Calculations on a surface Cu atom (bonded to H and 9 Cu, and to Si of the adsorbate; 0.1 Å above the adsorbate-free surface's top heavy atom) beside reacted SiH3(OH) (split into H3OSi (on Cu) and H (on Cu)) on clean Cu(111) (adsorbed at a surface density of 1.14 × 10¹⁴ per cm²) with PBEsol ΔSCF on r²SCAN+rVV10 geometries (remark: its lab check passed, but had no case like this; other products may be lower) yield an E_B(Cu 2p3/2) (E_F = 0, calibrated to one experimental line) of 933.02 eV and a copper 2p3/2 core-electron binding energy shift (ΔCEBE) from the same level in the substrate of 0.21 eV.